Relaxed structures from a DFT study of an O vacancy near the interface of Al2O3 on cation-terminated In0.5Ga0.5As(001)

They can include metastable forms and reference structures, such as a clean host or a free molecule. Learned potentials proposed many of the starting structures, and made any amorphous part.

A reaction's end (Al58As48Ga28H4In28O97), relaxed in r2SCAN:
263
Lattice="11.849 0 0 0 11.7451 0 0.4268 0.5867 31.418" pbc="T T T"
In 6.559 5.678 0.017
In 0.496 0.083 0.132
Ga 9.082 3.097 0.083
O 7.945 10.652 0.066
Ga 2.772 3.267 0.301
In 0.162 5.922 0.26
Ga 9.17 9.207 0.33
In 6.167 0.018 0.475
Ga 2.98 9.139 0.864
H 10.581 7.778 1.007
As 4.461 4.723 1.52
As 7.695 7.485 1.627
As 7.688 1.763 1.657
As 10.301 4.562 1.693
H 10.65 7.436 1.68
As 1.75 1.651 1.842
As 10.555 10.67 1.789
As 1.698 7.391 1.856
As 4.496 10.57 2.035
In 5.997 3.234 3.077
Ga 9.088 0.28 3.166
In 0.083 3.118 3.197
Ga 3.221 6.046 3.229
Ga 8.934 6.06 3.19
In 6.128 8.872 3.224
In 0.137 9.084 3.261
Ga 3.095 0.318 3.402
As 1.758 4.591 4.632
As 10.371 7.531 4.646
As 7.705 10.484 4.598
As 10.347 1.724 4.733
As 4.538 1.772 4.725
As 7.607 4.599 4.674
As 4.457 7.558 4.738
As 1.755 10.498 4.762
In 6.115 0.194 6.115
In 0.163 6.088 6.105
Ga 9.031 9.033 6.11
In 0.113 0.235 6.173
Ga 3.1 3.183 6.162
Ga 8.988 3.179 6.171
In 6.068 6.088 6.179
Ga 3.109 9.042 6.206
As 1.73 1.714 7.623
As 7.65 1.69 7.638
As 4.449 4.639 7.642
As 10.385 4.649 7.604
As 1.718 7.57 7.627
As 7.66 7.597 7.615
As 4.484 10.525 7.627
As 10.364 10.494 7.619
Ga 3.096 0.245 9.08
Ga 9.018 0.225 9.094
In 6.049 3.167 9.102
In 11.966 3.174 9.094
Ga 3.085 6.109 9.085
Ga 9.032 6.127 9.066
In 6.053 9.045 9.107
In 11.954 9.033 9.093
As 7.657 4.675 10.54
As 1.698 10.531 10.535
As 4.441 1.714 10.568
As 10.378 1.694 10.572
As 1.697 4.68 10.555
As 4.453 7.552 10.565
As 10.377 7.558 10.581
As 7.65 10.514 10.573
In 6.081 0.28 12.029
Ga 3.061 3.211 11.988
Ga 9.019 3.212 12.001
Ga 3.037 9.025 11.96
Ga 8.994 9.019 12.024
In 11.971 0.231 12.066
In 6.078 6.12 12.065
In 11.974 6.118 12.089
As 4.418 10.491 13.356
As 1.68 1.809 13.478
As 7.654 1.805 13.487
As 4.437 4.643 13.483
As 10.38 4.626 13.547
As 1.693 7.638 13.547
As 10.339 10.471 13.492
As 7.675 7.574 13.572
Ga 3.096 12.009 14.742
Ga 9.011 0.28 14.879
Ga 3.076 6.115 14.927
In 6.007 9.124 14.894
In 5.99 3.185 15.008
In 11.95 3.202 15.104
Ga 9.038 6.059 15.06
In 11.829 8.985 15.065
As 1.626 10.705 16.203
As 4.503 1.476 16.335
As 7.468 10.771 16.295
As 4.511 7.558 16.384
As 10.379 1.572 16.493
As 7.661 4.543 16.527
As 1.779 4.715 16.481
As 10.39 7.439 16.681
Ga 2.915 9.06 17.408
Ga 8.766 9.124 17.488
Ga 3.072 2.921 17.626
In 6.434 6.446 17.794
In 0.442 0.49 18.014
Ga 8.891 2.821 17.995
O 1.534 8.017 18.149
In 6.086 0.407 18.278
In 0.506 6.2 18.297
O 7.388 8.175 18.384
O 1.623 2.139 18.588
O 7.852 1.511 18.921
O 4.333 3.355 18.944
H 9.667 3.697 19.014
O 2.825 10.039 19.085
O 8.754 10.188 19.107
O 3.363 6.047 19.513
O 4.337 0.725 19.602
Al 1.363 9.007 19.58
Al 7.231 9.318 19.745
O 5.736 10.274 19.664
O 0.73 4.644 19.763
Al 4.575 4.865 19.785
O 6.068 5.854 19.791
O 11.514 9.361 19.825
O 11.672 11.787 19.948
Al 1.159 2.976 20.071
Al 10.2 10.664 20.114
Al 4.048 10.811 20.143
O 11.801 6.983 20.466
Al 4.384 2.273 20.574
Al 8.025 1.505 20.74
O 11.477 2.526 20.829
O 6.285 2.237 20.89
O 2.271 8.348 20.95
Al 3.105 6.841 20.998
O 9.588 0.514 21.105
O 2.605 2.958 21.095
Al 0.47 5.538 21.246
O 7.208 8.235 21.185
Al 11.021 8.364 21.329
O 4.759 4.055 21.377
Al 6.206 6.743 21.357
O 9.606 9.557 21.394
O 8.581 3.126 21.497
Al 11.441 0.862 21.617
O 3.202 10.648 21.8
Al 10.308 3.314 21.949
Al 6.718 3.72 21.901
O 7.358 11.959 21.915
O 2.132 5.689 21.995
O 4.56 6.963 21.986
O 4.317 1.229 22.172
O 10.976 4.939 22.239
O 1.258 0.954 22.389
Al 3.078 4.109 22.441
O 6.938 5.468 22.356
O 9.914 7.417 22.475
Al 8.51 8.577 22.48
O 0.345 9.077 22.521
Al 2.162 9.279 22.468
Al 5.997 1.118 22.606
Al 8.993 11.527 22.799
Al 2.884 12.139 22.817
O 10.876 11.469 23.019
O 11.022 2.368 23.27
O 6.529 2.729 23.351
Al 10.29 6.054 23.498
O 1.616 3.779 23.625
O 2.879 8.127 23.636
O 8.564 9.991 23.65
O 4.159 4.788 23.705
Al 1.046 2.091 23.793
Al 3.807 6.592 23.807
O 7.613 7.713 23.819
Al 11.808 10.248 23.814
O 8.854 1.199 23.942
Al 7.284 6.013 24.041
O 1.791 10.359 24.071
O 8.956 5.198 24.241
O 6.19 0.488 24.374
O 2.808 1.314 24.36
O 11.744 6.38 24.482
Al 7.347 1.81 24.587
O 5.276 6.845 24.74
Al 1.187 5.133 24.751
Al 10.32 1.724 24.907
Al 2.397 9.006 25.099
Al 8.179 8.967 25.073
O 12.099 1.483 25.24
O 11.021 9.585 25.241
Al 5.034 4.691 25.254
O 6.797 4.828 25.259
O 2.626 5.978 25.277
O 6.36 9.571 25.382
O 9.465 7.586 25.567
Al 8.535 4.182 25.728
Al 11.394 7.801 25.73
O 10.242 3.398 25.819
Al 3.704 1.493 25.884
Al 5.39 8.196 25.893
Al 6.098 11.255 25.856
O 7.837 2.555 26.047
O 4.625 3.061 25.97
O 1.241 8.344 26.225
O 3.722 8.787 26.22
O 9.758 0.543 26.269
O 1.025 4.347 26.342
O 4.59 11.837 26.536
O 8.592 9.738 26.664
Al 10.28 10.548 26.692
Al 0.749 1.08 26.842
O 4.517 5.388 26.918
O 2.403 1.51 27.127
Al 11.412 3.72 27.129
Al 2.596 5.15 27.059
Al 9.348 6.706 27.089
O 11.116 6.662 27.136
O 6.567 7.499 27.078
O 12.084 11.208 27.074
O 6.971 12.075 27.215
O 8.709 5.091 27.272
Al 8.469 1.337 27.364
Al 2.598 8.12 27.601
Al 4.842 3.69 27.744
O 11.589 2.117 27.902
O 1.878 6.498 28.037
Al 7.578 8.896 27.976
Al 5.59 6.356 28.134
O 3.087 3.838 28.23
O 10.818 9.461 28.224
Al 5.407 12.112 28.347
O 4.154 7.566 28.407
O 5.972 9.749 28.355
O 4.905 2.109 28.458
O 8.714 2.707 28.528
O 6.243 4.649 28.493
Al 12.058 6.315 28.545
O 8.84 7.518 28.505
Al 12.229 10.409 28.61
Al 7.983 4.259 28.737
O 11.737 4.569 28.735
O 1.972 9.54 28.694
Al 3.087 1.96 28.766
O 9.291 12.105 28.801
O 3.7 11.918 29.149
Al 10.662 1.363 29.256
Al 5.19 8.591 29.401
O 8.342 9.605 29.418
Al 9.918 8.57 29.493
O 6.184 7.15 29.74
Al 8.07 11.267 29.742
O 11.823 11.757 29.731
Al 3.028 10.489 29.782
O 6.495 12.063 29.827
O 1.743 2.143 29.948
O 11.469 7.255 29.913
Al 0.649 3.522 29.989
O 8.333 4.763 30.448
O 10.918 2.667 30.554
O 4.205 9.4 30.574
H 4.151 3.241 30.652
O 1.558 4.669 31.026
O 2.173 10.754 31.293

A reaction's end (Al58As48Ga28H4In28O97), relaxed in r2SCAN:
263
Lattice="11.849 0 0 0 11.7451 0 0.4268 0.5867 31.418" pbc="T T T"
In 6.526 5.631 -0.001
In 0.529 0.111 0.09
Ga 9.078 3.087 0.084
O 7.917 10.586 0.121
Ga 2.689 3.339 0.247
In 11.56 6.409 0.448
In 6.158 0.027 0.478
Ga 9.119 9.265 0.732
Ga 2.982 9.138 0.871
H 10.661 7.798 1.189
As 4.476 4.691 1.535
As 7.69 7.443 1.632
As 7.693 1.755 1.66
As 10.303 4.522 1.7
As 1.789 1.649 1.83
As 1.768 7.354 1.848
As 10.636 10.748 1.863
As 4.495 10.578 2.032
In 6.005 3.214 3.092
Ga 9.099 0.326 3.209
In 0.137 3.126 3.174
Ga 8.982 6.019 3.191
Ga 3.283 6.054 3.239
In 6.14 8.906 3.221
In 0.171 8.988 3.211
Ga 3.088 0.306 3.414
As 1.791 4.604 4.629
As 10.378 7.521 4.64
As 7.725 10.497 4.606
As 4.536 1.76 4.734
As 10.385 1.763 4.741
As 7.604 4.605 4.676
As 4.499 7.571 4.749
As 1.736 10.475 4.745
In 6.121 0.199 6.124
In 0.18 6.09 6.099
Ga 9.05 9.029 6.109
In 0.127 0.231 6.166
Ga 3.108 3.185 6.166
Ga 9 3.197 6.172
In 6.086 6.089 6.199
Ga 3.117 9.057 6.196
As 1.738 1.713 7.623
As 7.664 1.697 7.634
As 4.457 4.64 7.647
As 10.401 4.658 7.606
As 1.735 7.573 7.62
As 7.678 7.602 7.622
As 4.492 10.527 7.63
As 10.375 10.497 7.616
Ga 3.104 0.248 9.081
Ga 9.027 0.228 9.091
In 0.125 3.173 9.094
In 6.059 3.168 9.103
Ga 3.093 6.112 9.086
Ga 9.048 6.132 9.071
In 6.061 9.045 9.108
In 11.968 9.034 9.086
As 7.667 4.678 10.539
As 1.706 10.533 10.534
As 4.449 1.716 10.568
As 10.385 1.695 10.572
As 1.704 4.681 10.554
As 4.46 7.553 10.566
As 10.391 7.563 10.582
As 7.657 10.518 10.57
In 6.087 0.281 12.029
Ga 3.067 3.213 11.988
Ga 9.026 3.213 12.001
Ga 3.043 9.026 11.96
Ga 9.001 9.023 12.022
In 11.977 0.231 12.065
In 6.086 6.12 12.064
In 11.982 6.118 12.091
As 4.423 10.492 13.356
As 1.685 1.81 13.476
As 7.659 1.806 13.486
As 4.443 4.644 13.483
As 10.385 4.627 13.547
As 1.699 7.639 13.548
As 10.344 10.473 13.492
As 7.681 7.576 13.57
Ga 3.099 12.009 14.74
Ga 9.014 0.28 14.879
Ga 3.081 6.115 14.927
In 6.011 9.123 14.893
In 5.993 3.185 15.008
In 11.953 3.201 15.103
Ga 9.042 6.06 15.059
In 11.832 8.983 15.065
As 1.627 10.705 16.202
As 4.504 1.476 16.334
As 7.47 10.771 16.294
As 4.513 7.559 16.383
As 10.379 1.572 16.493
As 7.664 4.543 16.525
As 1.782 4.714 16.479
As 10.392 7.439 16.68
Ga 2.915 9.059 17.407
Ga 8.766 9.122 17.487
Ga 3.071 2.919 17.625
In 6.434 6.443 17.793
In 0.441 0.487 18.014
Ga 8.888 2.82 17.995
O 1.533 8.016 18.146
In 6.083 0.406 18.276
In 0.508 6.197 18.296
O 7.389 8.171 18.382
O 1.621 2.138 18.586
O 7.846 1.512 18.921
O 4.33 3.35 18.946
H 9.662 3.695 19.016
O 2.822 10.038 19.084
O 8.751 10.187 19.106
O 3.356 6.038 19.51
O 4.334 0.722 19.603
Al 1.36 9.005 19.578
Al 7.228 9.315 19.743
O 5.733 10.271 19.661
O 0.724 4.643 19.764
Al 4.571 4.86 19.785
O 6.063 5.851 19.789
O 11.51 9.36 19.821
O 11.667 11.787 19.948
Al 1.154 2.975 20.068
Al 10.197 10.663 20.112
Al 4.046 10.808 20.142
O 11.798 6.982 20.465
Al 4.377 2.269 20.575
Al 8.018 1.503 20.74
O 11.471 2.526 20.826
O 6.278 2.233 20.893
O 2.271 8.343 20.945
Al 3.099 6.834 20.994
O 9.581 0.513 21.103
O 2.598 2.954 21.094
Al 0.462 5.536 21.248
O 7.202 8.231 21.183
Al 11.017 8.362 21.325
O 4.752 4.051 21.378
Al 6.199 6.739 21.355
O 9.602 9.555 21.392
O 8.573 3.124 21.497
Al 11.434 0.864 21.617
O 3.201 10.643 21.798
Al 10.301 3.314 21.945
Al 6.713 3.716 21.904
O 7.352 11.957 21.917
O 2.126 5.685 21.995
O 4.552 6.955 21.983
O 4.309 1.226 22.174
O 10.966 4.938 22.241
O 1.253 0.949 22.389
Al 3.07 4.103 22.44
O 6.928 5.464 22.356
O 9.909 7.415 22.472
Al 8.505 8.573 22.476
O 0.346 9.074 22.513
Al 2.163 9.273 22.462
Al 5.99 1.114 22.607
Al 8.988 11.524 22.796
Al 2.878 12.13 22.821
O 10.87 11.466 23.013
O 11.012 2.359 23.261
O 6.526 2.722 23.355
Al 10.28 6.056 23.502
O 1.608 3.775 23.627
O 2.873 8.12 23.636
O 8.556 9.988 23.645
O 4.147 4.778 23.708
Al 1.04 2.088 23.789
Al 3.797 6.582 23.805
O 7.604 7.71 23.816
Al 11.811 10.248 23.802
O 8.848 1.19 23.948
Al 7.263 6.012 24.042
O 1.793 10.357 24.063
O 8.943 5.197 24.242
O 6.177 0.482 24.376
O 2.802 1.307 24.363
O 11.742 6.374 24.48
Al 7.339 1.798 24.592
O 5.273 6.838 24.727
Al 1.179 5.125 24.76
Al 10.314 1.725 24.907
Al 2.394 9.006 25.097
Al 8.169 8.966 25.066
O 12.092 1.489 25.235
O 11.022 9.582 25.224
Al 5.023 4.675 25.256
O 6.786 4.817 25.257
O 2.618 5.973 25.285
O 6.349 9.569 25.379
O 9.474 7.582 25.536
Al 8.523 4.165 25.716
Al 11.398 7.798 25.725
O 10.235 3.395 25.811
Al 3.698 1.484 25.887
Al 5.379 8.19 25.878
Al 6.084 11.251 25.859
O 4.625 3.048 25.976
O 7.83 2.542 26.054
O 1.238 8.343 26.223
O 3.717 8.782 26.218
O 9.751 0.538 26.277
O 1.013 4.343 26.353
O 4.579 11.829 26.548
O 8.585 9.732 26.657
Al 10.283 10.548 26.659
Al 0.747 1.095 26.837
O 4.509 5.382 26.916
Al 9.349 6.674 27.037
O 12.102 11.216 27.041
O 2.402 1.516 27.132
Al 11.395 3.721 27.14
Al 2.58 5.15 27.073
O 11.114 6.654 27.131
O 6.545 7.496 27.065
O 6.96 12.067 27.217
O 8.71 5.068 27.259
Al 8.461 1.315 27.378
Al 2.588 8.114 27.603
Al 4.841 3.684 27.746
O 11.566 2.11 27.892
Al 7.568 8.883 27.968
Al 5.582 6.351 28.123
O 1.852 6.502 28.053
O 3.089 3.837 28.231
O 10.824 9.479 28.156
O 8.809 7.5 28.427
O 4.145 7.563 28.406
O 5.989 9.74 28.376
Al 5.413 12.111 28.364
O 4.908 2.107 28.476
O 8.723 2.692 28.531
O 6.246 4.643 28.485
Al 12.032 6.311 28.572
Al 12.234 10.424 28.576
Al 7.985 4.244 28.727
O 11.708 4.569 28.749
O 1.964 9.54 28.691
Al 3.08 1.97 28.772
O 9.277 12.083 28.834
O 3.697 11.92 29.164
Al 10.649 1.365 29.254
Al 9.918 8.541 29.353
Al 5.183 8.581 29.404
O 8.376 9.542 29.443
O 6.181 7.139 29.732
O 11.821 11.751 29.717
O 11.313 7.313 29.843
Al 3.023 10.483 29.786
Al 8.095 11.203 29.789
O 6.522 12.028 29.839
O 1.719 2.158 29.935
Al 0.633 3.563 30.041
O 8.332 4.753 30.439
O 10.903 2.658 30.563
H 4.124 3.315 30.646
O 4.204 9.4 30.573
H 10.363 9.393 30.808
O 1.499 4.687 31.082
O 2.165 10.744 31.295

A reaction's end (Al58As48Ga28H4In28O97), relaxed in HSE06:
263
Lattice="11.849 0 0 0 11.7451 0 0.4268 0.5867 31.418" pbc="T T T"
In 0.45 0.089 0.054
In 6.48 5.456 0.12
Ga 9.095 3.073 0.177
O 7.463 10.324 0.195
Ga 2.658 3.204 0.285
In 6.025 0.059 0.418
In 10.98 6.926 0.671
Ga 8.851 9.112 0.671
Ga 2.937 9.16 0.883
As 7.626 1.707 1.648
As 4.395 4.586 1.582
As 10.347 4.548 1.704
As 1.665 7.326 1.732
As 7.553 7.301 1.748
As 10.482 10.608 1.726
As 1.683 1.561 1.862
As 4.44 10.597 2.058
In 5.943 3.129 3.126
Ga 9.044 0.251 3.153
In 0.075 3.091 3.186
Ga 8.929 5.884 3.249
Ga 3.17 6.07 3.201
In 6.029 8.876 3.239
In 0.122 8.969 3.171
Ga 2.992 0.242 3.444
As 1.733 4.573 4.623
As 10.331 7.481 4.619
As 7.667 10.445 4.592
As 10.319 1.694 4.72
As 7.522 4.518 4.726
As 4.458 1.698 4.757
As 4.41 7.527 4.766
As 1.632 10.425 4.77
In 6.069 0.141 6.115
In 0.122 6.053 6.084
Ga 9.001 8.983 6.093
In 11.899 0.201 6.178
Ga 8.945 3.114 6.183
Ga 3.053 3.162 6.168
In 6.017 6.057 6.197
Ga 3.029 8.998 6.207
As 7.6 1.632 7.649
As 1.68 1.677 7.622
As 10.353 4.608 7.595
As 1.663 7.517 7.641
As 7.627 7.557 7.616
As 10.321 10.45 7.625
As 4.433 10.477 7.622
As 4.41 4.605 7.66
Ga 3.06 0.213 9.071
Ga 8.978 0.176 9.099
In 6.016 3.131 9.098
In 11.929 3.141 9.086
Ga 3.046 6.072 9.095
Ga 9.005 6.087 9.059
In 6.014 9.007 9.092
In 11.918 8.999 9.09
As 7.626 4.636 10.539
As 1.665 10.495 10.534
As 4.413 1.679 10.567
As 10.35 1.658 10.569
As 1.658 4.639 10.562
As 4.429 7.52 10.568
As 10.35 7.524 10.583
As 7.605 10.469 10.576
In 6.054 0.251 12.02
Ga 3.037 3.176 11.984
Ga 8.997 3.178 11.994
Ga 3.016 8.998 11.957
Ga 8.966 8.985 12.019
In 6.059 6.092 12.054
In 11.952 6.094 12.082
In 11.949 11.95 12.054
As 4.402 10.467 13.361
As 1.659 1.773 13.48
As 7.63 1.769 13.485
As 4.423 4.614 13.475
As 10.365 4.6 13.539
As 1.673 7.608 13.547
As 10.322 10.445 13.485
As 7.653 7.541 13.574
Ga 3.082 11.982 14.749
Ga 3.071 6.09 14.918
In 5.999 9.104 14.882
Ga 9.001 12 14.875
In 5.979 3.163 14.99
In 11.82 8.971 15.046
In 11.942 3.186 15.081
Ga 9.028 6.03 15.051
As 1.605 10.683 16.214
As 4.507 1.458 16.335
As 7.466 10.734 16.3
As 4.511 7.54 16.374
As 10.373 1.569 16.479
As 7.641 4.524 16.517
As 1.773 4.684 16.474
As 10.396 7.416 16.666
Ga 2.915 9.04 17.402
Ga 8.775 9.09 17.49
Ga 3.083 2.906 17.631
In 6.433 6.437 17.782
In 0.434 0.506 17.993
Ga 8.88 2.817 17.98
O 1.552 7.987 18.165
In 6.106 0.392 18.253
In 0.505 6.185 18.266
O 7.397 8.147 18.394
O 1.635 2.129 18.599
O 7.85 1.503 18.923
O 4.345 3.341 18.954
H 9.659 3.692 19.006
O 2.85 10.021 19.08
O 8.777 10.153 19.113
O 3.408 6.035 19.511
O 4.382 0.715 19.608
Al 1.388 8.989 19.581
Al 7.245 9.3 19.739
O 5.757 10.256 19.672
O 0.751 4.649 19.763
Al 4.607 4.848 19.788
O 6.1 5.835 19.788
O 11.548 9.36 19.836
O 11.67 11.786 19.922
Al 1.184 2.982 20.072
Al 10.223 10.645 20.107
Al 4.073 10.802 20.13
O 11.83 6.986 20.478
Al 4.408 2.268 20.571
Al 8.053 1.506 20.733
O 11.504 2.526 20.836
O 6.314 2.238 20.907
O 2.317 8.347 20.946
Al 3.139 6.837 20.981
O 9.61 0.51 21.101
O 2.629 2.963 21.1
Al 0.504 5.542 21.243
O 7.234 8.222 21.193
Al 6.235 6.726 21.342
Al 11.058 8.361 21.332
O 4.793 4.05 21.38
O 9.639 9.542 21.395
O 8.613 3.127 21.494
Al 11.463 0.851 21.587
O 3.227 10.665 21.79
Al 6.755 3.72 21.9
O 7.396 11.979 21.926
Al 10.339 3.315 21.95
O 2.17 5.697 21.995
O 4.593 6.964 21.976
O 4.346 1.241 22.176
O 11.012 4.942 22.244
O 1.269 0.958 22.383
Al 3.105 4.11 22.44
O 6.986 5.47 22.355
O 9.945 7.418 22.497
Al 8.54 8.571 22.467
O 0.392 9.079 22.507
Al 2.205 9.289 22.451
Al 6.033 1.148 22.585
Al 9.026 11.543 22.793
Al 2.902 12.162 22.804
O 10.904 11.468 22.998
O 11.036 2.384 23.285
O 6.583 2.741 23.358
Al 10.349 6.055 23.508
O 1.637 3.792 23.626
O 2.916 8.137 23.626
O 8.581 9.995 23.632
O 4.187 4.806 23.688
Al 1.049 2.104 23.783
Al 3.821 6.594 23.757
O 7.648 7.717 23.849
Al 11.857 10.257 23.778
O 8.896 1.186 23.974
Al 7.375 5.996 24.027
O 1.832 10.369 24.048
O 6.22 0.497 24.343
O 2.813 1.357 24.338
O 9.014 5.201 24.268
O 11.791 6.39 24.498
Al 7.386 1.808 24.589
O 5.271 6.828 24.739
Al 1.224 5.132 24.763
Al 10.346 1.752 24.935
Al 8.262 8.977 25.048
Al 2.428 9.022 25.08
O 11.071 9.582 25.198
O 12.119 1.522 25.252
Al 5.053 4.805 25.254
O 6.839 4.862 25.272
O 2.673 5.968 25.279
O 6.391 9.589 25.492
O 9.527 7.58 25.594
O 10.261 3.416 25.828
Al 8.557 4.161 25.755
Al 11.473 7.815 25.759
Al 6.044 11.303 25.81
Al 3.684 1.595 25.866
Al 5.396 8.177 25.862
O 4.613 3.17 25.968
O 7.852 2.528 26.078
O 1.307 8.363 26.226
O 3.77 8.835 26.184
O 9.784 0.53 26.304
O 1.044 4.389 26.365
O 4.571 11.933 26.496
O 8.673 9.755 26.643
Al 10.402 10.568 26.638
Al 0.762 1.147 26.87
O 4.554 5.499 26.962
O 12.173 11.249 27.024
O 2.412 1.618 27.123
Al 2.624 5.206 27.061
Al 9.465 6.635 27.07
O 6.584 7.525 27.071
Al 11.437 3.732 27.153
O 11.213 6.657 27.171
O 6.914 12.04 27.192
O 8.784 5.054 27.321
Al 8.453 1.211 27.402
Al 2.699 8.214 27.629
Al 4.861 3.784 27.724
Al 7.708 8.757 27.762
O 11.527 2.12 27.893
O 10.958 9.453 28.046
O 1.995 6.578 28.07
O 3.125 3.92 28.23
Al 5.639 6.383 28.181
Al 5.44 0.58 28.351
O 6.325 4.649 28.43
O 8.895 7.611 28.397
O 4.35 7.824 28.396
O 4.927 2.239 28.472
O 8.823 2.603 28.542
Al 12.185 6.278 28.607
Al 0.442 10.485 28.585
O 11.784 4.56 28.749
O 2.07 9.639 28.656
Al 3.091 2.063 28.772
Al 8.035 4.167 28.764
O 9.132 11.939 28.863
O 6.808 9.584 29.003
O 3.775 11.986 29.09
Al 10.468 1.394 29.22
Al 10.209 8.429 29.253
Al 5.426 8.577 29.603
O 11.736 11.816 29.656
O 6.162 6.987 29.836
O 11.414 7.276 29.805
Al 3.147 10.555 29.766
Al 7.964 10.9 29.826
O 6.506 12.068 29.781
O 1.702 2.113 29.88
Al 0.611 3.503 30.063
O 9.298 9.534 30.204
H 0.491 9.302 30.371
O 8.317 4.665 30.47
O 10.854 2.645 30.561
O 4.337 9.499 30.577
H 11.862 9.849 30.568
H 4.105 3.111 30.71
O 1.52 4.542 31.106
O 2.248 10.841 31.232
